Calculated properties

| crystal | system | theory | maximum local spin moment [μB] |
|---|---|---|---|
| Y2O3 (yttrium oxide) | (001) thin film, about 13 Å thick, with gadolinium in place of the outermost yttrium | v2-sregTM | 6.779 |